DFT results

We ran MACE-MPA-0+D3(BJ) (machine-learned potential) on TaNb3Sb4 in Pmm2, no. 25 and found that its formation energy is -0.13 eV atom⁻¹.

We ran GGA-PBEsol on cubic Laves phase LaAl2 in Fd-3m and found that its formation energy is -0.49 eV atom⁻¹. In experiments on it, the formation enthalpy is -36 kcal/mol (298 K).

When B1 CdO is calculated with SevenNet-l3i5 (machine-learned potential), the formation energy is -1.02 eV atom⁻¹. In experiments on it, the formation enthalpy is -258.2 kJ/mol (fcc, 298 K).

We ran LDA on Zr2CN in P-3m1, no. 164 (remark: doubtful: it includes the strain energy of another functional's geometry) and found that its formation energy is -1.60 eV atom⁻¹.

When Rh3Cu3Sn2 in R-3m, no. 166 is calculated with GGA-PBE, the formation energy is -0.07 eV atom⁻¹.

We ran SevenNet-0 (machine-learned potential) on KAsCO in R3m, no. 160 and found that its formation energy is -0.45 eV atom⁻¹.

When LaZnSbS in P4/nmm, no. 129 is calculated with SevenNet-l3i5 (machine-learned potential) (remark: doubtful: it relaxed to a cell whose proportions differ from the given one's by over 8%), the formation energy is -1.15 eV atom⁻¹.

We ran GGA-PBE on PtCuAl3 in P-3m1 and found that its formation energy is -0.62 eV atom⁻¹.

When Sn2BiTaO6 in Pmm2, no. 25 is calculated with GGA-PBE, the formation energy is -1.67 eV atom⁻¹.

We ran PBE+U on Ba2NdFe3O7 in Fmmm and found that its formation energy is -2.48 eV atom⁻¹.

We ran GGA-PBE on NbV3C4 in Pm-3m, no. 221 and found that its formation energy is -0.47 eV atom⁻¹.

When Ga3P2N in Cmc21, no. 36 is calculated with GGA-PBE (remark: doubtful: it includes the strain energy of another functional's geometry), the formation energy is -0.36 eV atom⁻¹.

When orthorhombic KCNS is calculated with LAK, the formation energy is -0.64 eV atom⁻¹. When KCNS (Pbcm) is measured, the formation enthalpy is -200.2 kJ/mol (298 K).

When Al2PSb in P4/mmm, no. 123 is calculated with PET-MAD-S 1.6 (machine-learned potential), the formation energy is -0.01 eV atom⁻¹.

When PtPd5Ge2Si in Pm is calculated with LAK (remark: doubtful: it includes the strain energy of another functional's geometry), the formation energy is -0.48 eV atom⁻¹.

When β-GaAlO3 in C2/m is calculated with SevenNet-0 (machine-learned potential), the formation energy is -2.47 eV atom⁻¹.